monoclinic Ta₂VFeCo₂ (C2/m) by DFT-r2SCAN -> D_calc 12.55 g/cc, nearest-neighbor distance averaged over all atoms 2.472 Å, lattice parameter a 8.061 Å, lattice parameter b 4.877 Å, unit-cell edge length c 4.679 Å, lattice angle β of the conventional cell 122.5 °
rhombohedral ordered PbGe₀.₅Si₃.₅ (R3m), on the lattice of Sn2GeSi7 by AM05 -> mean density of states in a window of roughly ±0.2 eV centred on E_F 0.110 states/eV per atom
trigonal Zn₆SSeTe₄ (P3m1) by PET-MAD-S 1.6 (machine-learned potential) -> bulk modulus B_0 53 GPa
tetragonal BaSr₃Br₄I₄ (I4mm) by DFT-r2SCAN -> m_e* 0.49 m_e
Al4AsSbBi2 (P2/m), at 1.5 GPa by PET-MAD-S 1.6 (machine-learned potential) -> lowest Γ-point phonon frequency excluding acoustic modes (imaginary reported as negative) 21.92 1/cm
monoclinic MgZn₃SSe₃ (Cm) by r2SCAN50+SOC -> calculated minimum direct energy gap 5.228 eV
trigonal Ag₂CuAl₃ (P3m1) by rMS-RPBEl -> calculated band gap E_g 0.00 eV
Hf2ZrTiO8 (Cmm2) by r2SCAN+D3(BJ)-ATM -> calculated minimum direct energy gap 3.029 eV
InSnCu4 (F-43m) by DFT-HSE06 -> bulk modulus B_0 97 GPa
C7Si9 (R3m) by DFT-HSE06 -> calculated band gap E_g 0.00 eV
Ga2SbSe (R-3m) by PET-OMat-S (machine-learned potential) -> lowest Γ-point phonon frequency excluding acoustic modes (imaginary reported as negative) 59.59 1/cm
tetragonal EuFCl (P4/nmm) by DFT-r2SCAN -> lowest Γ-point phonon frequency excluding acoustic modes (imaginary reported as negative) 81.76 1/cm
Sc2InSb (R-3m) by r2SCAN+rVV10 -> enthalpy of formation -0.66 eV/atom
tetragonal ZrRuIrSi₂ (I4̄m2) by LAK -> cell volume per atom 15.7 A^3/atom
ScGaAl2N4 (Pmm2), +4.5% biaxial strain in the (001) plane by vdW-DF2 -> calculated band gap E_g 2.66 eV
hexagonal YZn₂ (P6̄2m) by r2SCAN+SOC -> cell volume per atom 19.6 A^3/atom
trigonal Cd₄Mg₂Se₅Te (P3m1), at 0.5 GPa by DFT-r2SCAN -> lowest Γ-point phonon frequency excluding acoustic modes (imaginary reported as negative) 21.17 1/cm
monoclinic CaZn₄O₅ (C2/m) by DFT-HSE06 -> enthalpy of formation -1.70 eV/atom
zinc-blende BeS (F-43m), +2% biaxial strain in the (110) plane by WC -> energy relative to the unstrained structure 7.169 meV per atom, average in-plane normal stress (+ tensile, − compressive) 4.151 GPa
orthorhombic GaAl₂Sb₃ (C222₁) by DFT-r2SCAN -> D_calc 4.623 g/cc, nearest-neighbor distance averaged over all atoms 2.665 Å, lattice parameter a 6.163 Å, lattice parameter b 18.49 Å, unit-cell edge length c 6.164 Å, ⟨d⟩ from the Sb site to its 4 NNs 2.669 Å
NiSi2 (Fm-3m) by DFT-r2SCAN -> mean density of states in a window of roughly ±0.4 eV centred on E_F 0.266 states/eV per atom
hexagonal diamond Si (P63/mmc), +2% biaxial strain in the (11-20) plane, other dimensions held by QSGW -> calculated band gap E_g 1.00 eV; vs experimental value: unstrained Si (4H, P63/mmc): optical gap 1.2 eV (single crystal)
cubic TiCr₃N₄ (Pm3̄m) by DFT-PBEsol (remark: not the ground state) -> bulk modulus B_0 270 GPa
tetragonal NiCu₄ (I4/m), -1.2% biaxial strain in the (001) plane by DFT-PBEsol -> calculated band gap E_g 0.00 eV; vs experimental value: unstrained Cu0.8Ni0.2 (alloy): band gap 0 eV (metallic, no gap)